DFT results

We ran r2SCAN meta-GGA on calcite CaCO3 and found that its B/G is 2.49, its longitudinal speed of sound is 6.86 km s⁻¹, its S-wave velocity VS is 3.51 km s⁻¹, its mean acoustic wave velocity is 3.93 km s⁻¹, its Debye temperature is 508 K and its minimal lattice thermal conductivity (k_min) is 1.5 W m⁻¹ K⁻¹. Experiment gives it a longitudinal speed of sound of 6.57 km/s (298 K), a transverse speed of sound of 3.36 km/s (calcite, isotropic polycrystal average) and a Debye temperature of 495 K (298 K, from elastic constants, sound velocities).